Computed values

formula, symmetry, case, method, remark, result
3C-GaP, -, "Cd_Ga–Cd_Ga center, charge -1, spin 1/2, about C2v symmetry, nucleus: P with 4 Ga at 2.35 to 2.36 Å, 3.74 Å from the atom with the most spin, mean of 4 alike", PBEsol on HSE06 geometries, -, net spin within the atom's Voronoi cell 0.017 electrons
"thermal ALD of HfN on Hf/N-terminated HfN(100) from HfBr4, then (CH3)2NNH2", -, "doses: 10 Pa for 2 s then 100 Pa for 10 s, with 5 s purges", a mean-field microkinetic model on r²SCAN+rVV10//rev-vdW-DF2 (worse than guessing on published processes), "this model missed its lab check; the model lacks some of a nitride's states, so a lack of growth may be false; no growth of HfN; that may be false, as this functional puts deposition too far uphill", net number of Hf atoms deposited per unit area per cycle at 400 °C 0.00 atoms/nm²; net number of N atoms deposited per unit area per cycle at 400 °C 0.00 atoms/nm²
aqueous cleavage of the Si-O bond of Si(OH)3-OH by water (helped by H2PO4⁻), -, "3 additional explicit H₂O, etchant at 1 mol L⁻¹, associative reaction path", ωB97M-V/C-PCM//B3LYP-D4, this method missed its lab check, "G_rel of the reactant complex (RC) at 25 °C, with the infinitely separated reactants set to zero -5.9 kJ mol⁻¹; G(first intermediate, adduct) − G(separated reactants) at 25 °C 48.4 kJ mol⁻¹; G_rel of the 2nd TS (H transfer, 25 °C, reference: reactants at infinite separation) 53.4 kJ mol⁻¹; second-intermediate free energy referenced to the free reactants (adduct, 25 °C) 45.5 kJ mol⁻¹; ΔG(TS3, Si–O cleavage) vs. separated reactants at 25 °C 53.7 kJ mol⁻¹; product-complex free energy at 25 °C, referenced to the free reactants 5.9 kJ mol⁻¹"
amorphous indium gallium zinc oxide with an atomic ratio of In:Ga:Zn = 3:2:1, -, "O atom (bonded to 1 Ga and 2 Zn; to 1 Ga and 3 Zn without the defect; 2.61 Å from the defect) at interstitial H (charge -1; as H on metal; nearest metals Zn at 1.6 Å, In at 1.9 Å, In at 2.8 Å, Ga at 3.1 Å and In at 3.4 Å)", HSE06 on r²SCAN geometries, such values missed their lab check; a learned potential made the glass; usually not the lowest form at this charge; includes a lasting rearrangement of the glass, ¹⁷O NMR quadrupolar coupling parameter C_Q 4.15 MHz
the gas-phase protolysis Hf(OH)3I + H2O → Hf(OH)4 + HI, -, -, ωB97X-D3(BJ), -, "reaction entropy ΔS_r (298 K, 1 bar) 11.6 J/(mol K); ΔZPE_rxn -14.6 kJ mol⁻¹"
Cu substituting for Co at the Σ9 (221)[1-10] symmetric tilt grain boundary in fluorite CoSi2, -, 0.79 solute atoms per nm², PBEsol + Landauer transport, the same calculation in r2SCAN missed its lab check on pure metals' clean boundaries; may not be converged, impurity-induced excess boundary resistance (resistance × area) 0.050 fΩ m²; specific resistance (resistance × area) 1.94 fΩ m²; average probability of electron reflection 61.5 %; Landauer G/A 0.3162 ×10¹⁵ S/m²
reaction Ru(Me-amd)2(CO)2* → Ru(Me-amd)(CO)2* + Me-amd* on Ru(0001) precovered with 13.2 Al per nm², -, "1.59 nm² cell, Me-amd: N,N'-dimethylacetamidinate", r²SCAN+rVV10//rev-vdW-DF2, the same calculation in rev-vdW-DF2 missed its lab check on clean surfaces' barriers; the surface itself rearranges; the search may have missed a lower arrangement of the layer; DFT didn't follow the whole path, transition-state energy referenced to the vapor-phase reactant -2.04 eV
parallel-plate capacitor of wurtzite-type AlN(0001) with both Pt(111) plates grounded, -, "8 cation planes thick, fcc Pt strained to fit the film, abrupt single-domain model, with 1 N removed and 1 O added for each outermost cation at its top interface, polarized away from the top interface", PBEsol on r²SCAN+rVV10 geometries, not checked against measurements; an electrode reconstructed; an electrode reconstructed in the reference capacitor, "ΔΦ_Bn (top interface, vs. stoichiometric interface) -0.61 eV"
outward transport of boron atoms at the ScSi (010) facet terminated by scandium, -, "with c < a < b, 1.7 boron atoms per square nanometre, from its most favourable site no deeper than 2.15 Å to its most favourable site on the surface", rev-vdW-DF2 + harmonic transition-state theory, "not checked against measurements; run without spin, though it may be magnetic; metastable, as a structure with a displaced host atom lies over 1 eV lower", log10 of the rate coefficient in 1/s at 200 °C 7.3; log10 of the rate coefficient in 1/s at 300 °C 8.3; log10 of the rate coefficient in 1/s at 400 °C 9.0
InAlP2, "P-4m2, No. 115", "Fe_In, μ_i = μ_i(pure element) for every species", rev-vdW-DF2 with HSE06 band edges, not checked against measurements, formation energy ΔE_f with the Fermi level at the center of the bandgap 1.25 eV; equilibrium charge state for a mid-gap Fermi level -1 e
gas-phase reaction TiCl3F + HCl → TiCl4 + HF, -, -, r²SCAN-D4//ωB97X-D3(BJ), the same calculation in ωB97M-V missed its lab check on transition metals' reaction enthalpies, enthalpy change from reactants to products at 298 K 27.8 kJ mol⁻¹
cubic Y2O3, "Ia-3, No. 206", "Hf_Y–V_Y center, charge -1, spin 1/2, on the Y site with 6 O at a mean 2.28 Å and the Y site with 6 O at a mean 2.28 Å, about C1 symmetry, nucleus: Y with 6 O at 2.23 to 2.32 Å, 2.3 Å from the atom with the most spin", r²SCAN on HSE06 geometries, this charge is never the stable one, net spin within the atom's Voronoi cell -0.008 electrons
L12 Al3Sc(111) / 6 atomic planes of rock-salt TiN(001) / L12 Al3Sc(111) junction, -, "aligned leads, parallel close-packed directions, layers given bottom to top with 3, 10 and 3 surface cells, strained no more than 2.3%", RPBE, the same calculation in r2SCAN missed its lab check; an idealized interface, W_adh (lower Al3Sc/TiN interface) 0.83 J m⁻²
the aqueous equilibrium [La(C4H4O6)(H2O)7]⁺ ⇌ [La(C4H3O6)(H2O)6] + H2O + H⁺, -, "ligand, in any protonation state: L-tartrate", PBE0-D3(BJ)/SMD//B3LYP-D4 with no outer waters and a literature proton hydration energy, the same calculation in ωB97M-V/SMD missed its lab check; the method's mean absolute error on like measurements is 4.1 log units, acid dissociation exponent at 25 °C 11.8
earliest transition state on the aqueous H2O2 oxidation path of the Ga-As bond of the GaAs cluster Ga(OH)2(H2O)-AsH2, -, "6 further explicit waters, etchant at 1 mol/L, multistep oxidation; at this point: Ga-O forms, Ga-O breaks and 2 H transfers", B3LYP-D4/C-PCM, -, "length of the Ga–As bond to the leaving group 2.436 Å; absolute value of the imaginary frequency 584 cm-1; r(Ga–O, forming) 1.996 Å; angle between the incoming and leaving groups at the reaction center 99 °"
"hydroxylated m-HfO2(-111) (2.3 terminal OH, 2.3 bridging OH and 2.3 H2O nm⁻²)", -, "reaction O-H* + Hf(NEtMe)4 → O-Hf(NEtMe)3* + HNEtMe (first ligand exchange), simulation cell of area 1.31 nm²", r²SCAN+rVV10, -, highest occupied level of the slab relative to the vacuum level before the reaction -6.56 eV; energy of the slab's lowest unoccupied state relative to the vacuum level before reaction -1.74 eV; change in the supercell dipole moment along the outward surface normal from the pre-reaction surface to the TS 0.20 e Å
β-Si3N4(0001) with 6.0 NH2 and 6.0 NH per nm², -, "etch step (*N)2(*NH)Si(OH) + HF(g) + H2O(g) → (*N)2SiF(OH)···*NH2 + H2O(g) (HF adding across the Si-N back bond (to *NH), with H2O as the proton's relay), 1.50 nm² cell", HSE06-D3(BJ)//r²SCAN+rVV10 with a ωB97M-V cluster correction, r2SCAN+rVV10 missed its lab check on barriers; a proton is already shared or passed in the adsorbed state, activation energy E_a referenced to the path's starting point 1.42 eV
IrAl, Pm-3m, "Cr migration by the vacancy mechanism, on Ir's site, paired with a vacancy of Ir", r2SCAN meta-GGA, not checked against measurements; the ideal crystal is unstable in this method, "E_b(solute–vacancy), with E_b > 0 for attraction 0.15 eV"
MgZnO2, "Pmc2_1, No. 26", "Ta_i, ordered phase of the alloy", HSE06 hybrid DFT, "a lower state may be missing; spin-orbit coupling matters here, and is left out; less sure for a partly filled d or f shell; an unsure finite-size correction; the host's gap may be too narrow; this method missed its lab check", (5+/3+) CTL above the VBM 2.13 eV; (5+/3+) CTL below the CBM 1.74 eV
clean Mo(110) surface, -, "band of the bend of CH bonded to two C and two Mo (mixed with the C-C stretch of CH bonded to two C and two Mo; the highest in wavenumber of 5 such; one mode per cell) at the reacting site after the step C5H5* → C5H4* + H* (earlier: Cp is adsorbed alone), simulation cell of 1.1 nm²", r²SCAN+rVV10, such values missed their lab check in r2SCAN+rVV10; the product may have lower forms, harmonic vibrational wavenumber ν̃ 1124 cm-1; harmonic wavenumber with deuterium substituted for hydrogen 907 cm-1
α-quartz SiO2 (0001) carrying 9.7 F/nm² and an adsorbed HF coverage of 5.6 per nm², -, "reaction HF(g) → HF(surface, split or whole), cell area 1.44 nm²", rev-vdW-DF2//r²SCAN+rVV10, "not checked against measurements; a rebuilt layer, which a real surface needn't reach", ΔE_r averaged over coverage from 0 to this value -0.53 eV; mean energy change of the reaction on going from 4.2 nm⁻² to this coverage -0.55 eV
cluster of 4 Nb atoms on the clean β-Mo2N(001) surface, -, "lowest-energy geometry found, no chemical reaction with the support", DFT (PBEsol), the same calculation in r2SCAN+rVV10 missed its lab check; rests on an intact structure that is metastable against reacting with the surface, energy cost of splitting off one atom as an isolated adatom 1.55 eV; energy cost of dividing into two surface-bound clusters with 2 and 2 atoms 1.75 eV
corundum (Al2O3), -, "N_i, defects of charge +3 at 1 × 10²⁰ cm⁻³, no scattering by free electrons or holes", r²SCAN + T-matrix and Boltzmann transport, this method missed its lab check on dopants that give free carriers; the defect's scattering is probably a little low, "κ_L (⊥ c, 300 K) 27.9 W m⁻¹ K⁻¹; κ_ph(300 K) along c 29.4 W m⁻¹ K⁻¹"
gaseous SiMe3(iPr), -, name: isopropyltrimethylsilane, G0W0@ωB97X-D3(BJ)//ωB97X-D3(BJ), not checked against measurements, "ionisation energy of occupied level 12, counted from the highest, degenerate levels grouped 22.0 eV; ionisation energy of occupied level 13, counted from the highest, degenerate levels grouped 22.8 eV; ionisation energy of occupied level 14, counted from the highest, degenerate levels grouped 24.6 eV"
polar o-Hf0.5Zr0.5O2 with 12.5% of the cations replaced by La and 3.12% of the O sites left vacant as compensation, -, "+2% biaxial strain relative to the polar phase's (001) plane, lowest-energy orientation for this phase, one Hf14Zr14La4O62 SQS cell", r²SCAN+rVV10, the best-oriented polar phase is strongly distorted, effective CN of La 7.1; average first-shell bond length of La 2.441 Å; effective CN of Hf 6.4; average first-shell bond length of Hf 2.137 Å; effective CN of Zr 6.1; average first-shell bond length of Zr 2.136 Å
cleavage of the In–N bond by aqueous OH⁻ in the InF2(H2O)-NHIn(OH)2(H2O) cluster model of InN, -, "with 3 extra water molecules treated explicitly, 1 mol L⁻¹ etchant, via hydrolysis", ωB97M-V/C-PCM//B3LYP-D4, "this method missed its lab check; the metal has fewer neighbors than in many solids, so may react far more easily than its film; the metal may hold too few waters; ωB97M-V's barriers on metals are below measured ones; forms with a further bridge, which can be much lower, were left out", largest free energy barrier at 25 °C measured from the reactants or any preceding minimum 53.5 kJ mol⁻¹; log10 of the Eyring rate constant per bond (s⁻¹) at 25 °C and 1 M etchant 3.4
Ge on Ga's site with added H near the interface of Al2O3 on cation-terminated In0.5Ga0.5As(001), -, "3.6 Å from interface 1 into the In0.5Ga0.5As, whose upper (001) face is cation-terminated and abuts Al2O3", HSE06 hybrid DFT, one site in one model, net spin polarization N↑ − N↓ in charge state 0 0.00 μ_B
oxygen interstitial defect in amorphous In-Ga-Zn oxide of metal composition In:Ga:Zn = 3:1:1, -, site mean, HSE06 (relaxed in HSE06), a learned potential made the glass; not checked against measurements; it may sooner change its charge at most sites; a lower hop is often missed, "lowest single-hop barrier (charge -2, the spare oxide ion moves on) 0.90 eV; lowest single-hop barrier (charge 0, the O-O bond passes to another pair of O) 1.42 eV"
H-covered diamond(001)-2×1, -, "neutral S atom on C's site, 1.01 nm² cell", r²SCAN+rVV10, this method missed its lab check; a carrier lies partly on the slab's underside; its electronic state is in doubt, "segregation energy from layer 9 to the surface layer, negative if favorable -7.28 eV; energy change on moving the atom from the ninth to the third layer, between dimer rows -2.19 eV; segregation energy from layer 9 to layer 4 (between dimer rows), negative if favorable -1.20 eV; segregation energy from layer 9 to layer 4 (beneath a dimer row), negative if favorable 0.10 eV; layer-9-to-layer-6 segregation energy, negative values favour segregation -0.04 eV; surface segregation energy from atomic layer 9 to atomic layer 1 (top layer = 1), with the site's H displaced to the gas as ½ H2, negative if favourable -7.51 eV"
2H-WSe2 (P63/mmc) with a substitutional Ge_Se density of 6.7×10²⁰ cm⁻³ (2.08% of the Se sublattice), -, "layered bulk, periodic dopants (q = 0), undoped r2SCAN+rVV10 cell, w/o SOC", TASK on r²SCAN+rVV10 geometries, not checked against measurements, "unfolded valence-band dispersion velocity relative to the undoped valence band, at the energy where one hole per dopant would be accommodated 0.72; retained spectral weight of the unfolded valence band at the energy corresponding to one hole per dopant 61 %; Ge-projected weight of the valence band at the energy reached by one hole per dopant 3.0 %; fraction of undoped valence-band states on the atom that the dopant replaces, at E_F for one hole per dopant 0.5 %"
InGaZnO4, "P2/m, No. 10", "Li_Zn–Li_Zn center, cation-ordered structure, total magnetic moment 1 μB for q = +1 and 0 μB for q = 0", DD-r²SCAN, -, (+/0) CTL above the VBM 1.09 eV; (+/0) CTL below the CBM 2.99 eV
Ge, Fd-3m, "ordered alloy with As on 1 of 16 Ge sites, neutral Ge15As cell of symmetry F-43m, in shear on (111) along [11-2], other stresses relaxed", r2SCAN meta-GGA, -, Cauchy shear stress at 1.4% shear strain 0.38 GPa; Cauchy shear stress at 3.5% shear strain 0.88 GPa; Cauchy shear stress at 7% shear strain 1.65 GPa; Cauchy shear stress at 10.5% shear strain 2.44 GPa; Cauchy shear stress at 14% shear strain 3.21 GPa; Cauchy shear stress at 17.5% shear strain 3.96 GPa